Computed values

We ran HSE06 on r²SCAN+rVV10 geometries on rock salt ZnO with Li on 25% of the cation sites and Al on 25% of the cation sites (stress-free, one quasi-random Zn24Li12Al12O48 cell) (remark: not checked against measurements) and found that its ΔE$_v$ relative to wurtzite (anion alignment) is -0.47 eV and its conduction band edge position relative to the wurtzite conduction band edge, aligned at the anions is 0.91 eV.
When B1-phase AlN with B occupying 4.17% and Gd occupying 4.17% of cation sites (cell and ions relaxed to zero stress, single Al$_{44}$B$_2$Gd$_2$N$_{48}$ SQS cell) is calculated with HSE06 on r²SCAN+rVV10 geometries (remark: not checked against measurements; 4f levels left out), the ΔE$_v$ relative to wurtzite (anion alignment) is 0.82 eV and the conduction band edge position relative to the wurtzite conduction band edge, aligned at the anions is 0.10 eV.
When rock salt Al0.67Sc0.33N with Si on 8.33% of the cation sites and C on 8.33% of the anion sites (stress-free, one quasi-random Al28Sc16Si4C4N44 cell) is calculated with HSE06 on r²SCAN+rVV10 geometries (remark: not checked against measurements), the ΔE$_v$ relative to wurtzite (anion alignment) is 0.29 eV and the conduction band edge position relative to the wurtzite conduction band edge, aligned at the anions is -0.60 eV.
When B1-phase ZnO with Li occupying 16.7% and In occupying 16.7% of cation sites (cell and ions relaxed to zero stress, single Zn$_{32}$Li$_8$In$_8$O$_{48}$ SQS cell) is calculated with HSE06 on r²SCAN+rVV10 geometries (remark: not checked against measurements), the ΔE$_v$ relative to wurtzite (anion alignment) is -0.25 eV and the conduction band edge position relative to the wurtzite conduction band edge, aligned at the anions is 0.61 eV.
When zinc blende Al$_{0.75}$Sc$_{0.25}$N co-doped with 4.17% Ca and 4.17% Hf on the cation sites (cell and ions relaxed to zero stress, single Al$_{32}$Sc$_{12}$Hf$_2$Ca$_2$N$_{48}$ SQS cell) is calculated with HSE06 on r²SCAN+rVV10 geometries (remark: not checked against measurements), the ΔE$_v$ relative to wurtzite (anion alignment) is 0.12 eV and the conduction band edge position relative to the wurtzite conduction band edge, aligned at the anions is -0.54 eV.
When rock salt AlN with Mg on 12.5% of the cation sites and Zr on 12.5% of the cation sites (stress-free, one quasi-random Al36Mg6Zr6N48 cell) is calculated with HSE06 on r²SCAN+rVV10 geometries (remark: not checked against measurements), the ΔE$_v$ relative to wurtzite (anion alignment) is 0.72 eV and the conduction band edge position relative to the wurtzite conduction band edge, aligned at the anions is -0.93 eV.
When hexagonal Al$_{0.67}$Sc$_{0.33}$N (layered, basal planes fixed flat) with site occupancies of 8.33% Ti (cation) and 8.33% C (anion) (cell and ions relaxed to zero stress, single Al$_{28}$Sc$_{16}$Ti$_4$C$_4$N$_{44}$ SQS cell) is calculated with HSE06 on r²SCAN+rVV10 geometries (remark: not checked against measurements), the ΔE$_v$ relative to wurtzite (anion alignment) is 0.96 eV and the conduction band edge position relative to the wurtzite conduction band edge, aligned at the anions is -0.70 eV.
When a zb-Al$_{0.67}$Sc$_{0.33}$N supercell whose cation sublattice is 8.33% zinc and whose anion sublattice is 8.33% oxygen (cell and ions relaxed to zero stress, single Al$_{28}$Sc$_{16}$Zn$_4$N$_{44}$O$_4$ SQS cell) is calculated with HSE06 on r²SCAN+rVV10 geometries (remark: not checked against measurements), the ΔE$_v$ relative to wurtzite (anion alignment) is -0.10 eV and the conduction band edge position relative to the wurtzite conduction band edge, aligned at the anions is -0.51 eV.
We ran HSE06 on r²SCAN+rVV10 geometries on zinc blende ZnO co-doped with 25% Li and 25% Ga on the cation sites (cell and ions relaxed to zero stress, single Zn$_{24}$Li$_{12}$Ga$_{12}$O$_{48}$ SQS cell) (remark: not checked against measurements) and found that its ΔE$_v$ relative to wurtzite (anion alignment) is -0.17 eV and its conduction band edge position relative to the wurtzite conduction band edge, aligned at the anions is -0.01 eV.
We ran HSE06 on r²SCAN+rVV10 geometries on zinc blende AlN with Ca on 8.33% of the cation sites and Sn on 8.33% of the cation sites (stress-free, one quasi-random Al40Ca4Sn4N48 cell) (remark: not checked against measurements) and found that its ΔE$_v$ relative to wurtzite (anion alignment) is 0.10 eV and its conduction band edge position relative to the wurtzite conduction band edge, aligned at the anions is -0.12 eV.
When rock salt Al0.67Sc0.33N with As on 2.08% of the anion sites (cell and ions relaxed to zero stress, single Al$_{32}$Sc$_{16}$N$_{47}$As SQS cell) is calculated with HSE06 on r²SCAN+rVV10 geometries (remark: not checked against measurements), the ΔE$_v$ relative to wurtzite (anion alignment) is 0.68 eV and the conduction band edge position relative to the wurtzite conduction band edge, aligned at the anions is -0.71 eV.
When cubic zinc-blende ZnO with Ge substituted on 2.08% of the cation sites and 2.08% of the cation sites left vacant for charge compensation (cell and ions relaxed to zero stress, single Zn$_{46}$GeO$_{48}$ SQS cell) is calculated with HSE06 on r²SCAN+rVV10 geometries (remark: not checked against measurements), the ΔE$_v$ relative to wurtzite (anion alignment) is 0.06 eV and the conduction band edge position relative to the wurtzite conduction band edge, aligned at the anions is -0.11 eV.